DFT results

rev-vdW-DF2//r2SCAN+rVV10 predicts that the reaction N-SiH(NMe2)2* + NH2 → N-SiH(NMe2)(NMeCH2)* + NH3 (hydrogen abstraction by a radical; following N-H* + SiH(NMe2)3 → N-SiH(NMe2)2* + HNMe2; the grafted Si is bonded to one NH of the surface) on β-Si3N4(0001) with 6.0 NH2 and 6.0 NH per nm² (1.50 nm² cell) (remark: not checked against measurements; a lower path may exist) has an activation barrier (from the adsorbed state) of -0.03 eV, a transition-state energy (relative to the separated reactants) of -0.30 eV, a reverse barrier (from the adsorbed products) of 0.72 eV and an overall barrier (largest rise from any state to a later one, desorption included) of 0.18 eV.
HSE06-D3(BJ)//r2SCAN+rVV10 gives the reaction Ge-O-H* + Sn(NMe2)4 → Ge-O-Sn(NMe2)3* + HNMe2 (next cycle's ligand exchange; following O-H* + GeCl4 → O-GeCl3* + HCl and then O-GeCl3* + H2O → O-GeCl2(OH)* + HCl and then O-GeCl2(OH)* + H2O → O-GeCl(OH)2* + HCl and then O-GeCl(OH)2* + H2O → O-Ge(OH)3* + HCl; the grafted Ge is bonded to one O of the surface) on (101) face of α-cristobalite (SiO2) bearing 4.9 single silanols (≡Si–OH) per square nanometre (1.63 nm² surface cell) (remark: r2SCAN+rVV10 missed its lab check on barriers; a lower path may exist) an activation barrier (from the adsorbed state) of 0.51 eV, a transition-state energy (relative to the separated reactants) of -1.07 eV, a reverse barrier (from the adsorbed products) of 0.77 eV and an overall barrier (largest rise from any state to a later one, desorption included) of 0.67 eV.
HSE06-D3(BJ)//r2SCAN+rVV10 predicts that the reaction PH* → P* + H* (decomposition of an adsorbed fragment; the group's H moves to a surface Si atom that is two bonds from its site) bridging the two atoms of one dimer (Si and Si) on otherwise clean pseudomorphic Si0.5Ge0.5(001)-2×1 on Si (−2.0% in-plane strain) (surface cell area 2.36 nm²) (remark: r2SCAN+rVV10 missed its lab check on barriers; one random arrangement of the alloy) has an activation barrier of 1.03 eV and a reverse barrier of 0.83 eV.
r2SCAN+rVV10 gives the etch step (*Ge)GeH2F + H(g) → *Ge• + GeH3F(g) (H• breaking the last Ge-Ge back bond) on Ge(111) capped by a monolayer of H, one on each topmost Ge (surface unit cell of 1.25 nm²) (remark: this method missed its lab check on barriers; semilocal DFT tends to lower or remove radicals' barriers) an activation barrier (from the adsorbed state) of 0.04 eV, a transition-state energy (relative to the separated reactants) of 0.00 eV, a reverse barrier (from the adsorbed products) of 1.25 eV and an overall barrier (largest rise from any state to a later one, desorption included) of 0.24 eV.